We ran r²SCAN on RhSi in P213 (B20 structure, in shear on (001) along [010], other stresses relaxed) and found that its strain normal to the shear plane at 15.7% shear strain is 2.4 %, its strain normal to the shear plane at 17.5% shear strain is 2.9 % and its strain normal to the shear plane at 21% shear strain is 4.3 %. When copper dialuminide (CuAl2) in I4/mcm, No. 140 (C16-type structure, fully relaxed shear deformation in the (110)[001] system) is calculated with r²SCAN, the strain normal to the shear plane at 1.4% shear strain is 0.0 %, the strain normal to the shear plane at 3.5% shear strain is 0.2 %, the strain normal to the shear plane at 7% shear strain is 0.8 %, the strain normal to the shear plane at 10.5% shear strain is 1.5 %, the strain normal to the shear plane at 14% shear strain is 2.1 % and the strain normal to the shear plane at 17.5% shear strain is 2.9 %. We ran r²SCAN on potassium tantalate (KTaO3) in Pm-3m, No. 221 (cubic perovskite lattice, sheared along [110] on the (001) plane, other strains unconstrained) (remark: past the first instability in r2SCAN) and found that its strain normal to the shear plane at 49% shear strain is 12.0 %.